[r2SCAN meta-GGA] tetragonal Na2BaV4N8 in No. 139: atomic volume = 13.5 Å^3/atom